Computed values

DD-r²SCAN + one-dimensional multiphonon theory with HSE06 coupling gives the (F_O–C_O) defect complex in low quartz (silica) (net spin 0 μB at charge +1 and 1 μB at charge 0) (remark: depends on where the coupling is taken; such values missed their lab check badly, and real capture can be far faster) a direct multiphonon hole capture cross-section at 300 K, charge state 0 of 3.8e-20 cm².

HSE06 on r²SCAN geometries gives an O atom (bonded to 2 Ga and 1 Zn; 3.41 Å from the defect) at an O vacancy (charge +2; the missing O was bonded to 1 Ga and 2 Zn; nearest metals Zn at 2.1 Å, Ga at 2.1 Å, Zn at 2.9 Å, In at 2.9 Å and Ga at 3.1 Å) in a-InGaZnO4 cooled at a rate of 3 × 10¹² K/s (remark: such values missed their lab check; a learned potential made the glass; includes a lasting rearrangement of the glass) a ¹⁷O quadrupole coupling constant (C_Q) of 4.73 MHz.

HSE06 + transition-state theory with a kT/h prefactor predicts that oxygen vacancy near the Al2SiO5/GaN(0001) interface (1.1 Å into the amorphous Al2SiO5 from interface 2, the N face, (000-1), of GaN against Al2SiO5, total charge 0, reaction: among the atoms of the O vacancy + H2, a step that breaks Al-Si and H-H and forms Al-H, Al-H, Al-H, O-Si and Si-H) (remark: one path at one site in one model; a more direct path may be much lower; not checked against measurements) has a base-10 logarithm of the zero-point-corrected forward rate in s⁻¹ at 125 °C of -11.8, a base-10 logarithm of the zero-point-corrected forward rate in s⁻¹ at 400 °C of -1.5, a common logarithm of the zero-point-corrected back-reaction rate in s⁻¹ at 125 °C of -13.4 and a common logarithm of the zero-point-corrected back-reaction rate in s⁻¹ at 400 °C of -2.4.

DD-r²SCAN predicts that an Y_Hf center in hafnon (hafnium silicate) (net spin 1 μB at charge 0 and 0 μB at charge -1) (remark: such values missed their lab check) has a vertical emission energy for recombination of a conduction band electron with the defect in charge state 0 of 5.83 eV, a vertical defect-to-conduction-band transition energy, initial charge -1 of 8.44 eV, a vertical optical emission energy, defect to valence band, charge -1 before capture of 0.15 eV and an E_abs for hole photoemission to the valence band from q = 0 (vertical) of 2.76 eV.

r2SCAN meta-GGA gives Ti on Zr's site in amorphous Ru50Zr50 (mean over sites) (remark: a learned potential made the glass) an electrons lost by Ti according to Bader charge analysis of 1.29 e, a Bader atomic volume of Ti of 11.2 Å^3, a magnetic moment on Ti of 0 μB and a shortest interatomic distance from Ti of 2.37 Å.

harmonic transition-state theory on RPBE//rev-vdW-DF2 predicts that bond scission in Si3H8* yielding SiH3SiH2SiH2* + H* on Si-terminated Mo3Si(110) after adsorption of an additional 8.9 Si atoms nm⁻² (1.35 nm² cell) (remark: the reactant is unbound in this method, so this means little) has a log10(k_f/s⁻¹) at 200 °C of 3.0, a log10(k_f/s⁻¹) at 300 °C of 4.3 and a log10(k_f/s⁻¹) at 400 °C of 5.3.

HSE06 on r²SCAN geometries gives a Ga atom (bonded to 5 O; to 4 O without the defect; 3.31 Å from the defect) at interstitial H (charge -1; as H on metal; nearest metals Ga at 1.5 Å, Ga at 2.2 Å, Ga at 2.6 Å, Ga at 3.2 Å and Ga at 3.3 Å) in non-crystalline In-Ga oxide of metal composition In:Ga = 1:5 (remark: such values missed their lab check; a learned potential made the glass; usually not the lowest form at this charge) a ⁷¹Ga quadrupolar coupling constant C_Q of -18.7 MHz.

PBE0-D3(BJ) on r²SCAN+rVV10 geometries gives one H2 molecule in glassy WO3 (at one cell's lowest site, centred 2.74 Å from the nearest atom of the undisturbed glass, closest contact H to O 2.68 Å) (remark: not checked against measurements; a learned potential made the glass; its cells are open ones, with large voids) an insertion energy (from the gas phase, negative when bound) of -0.19 eV.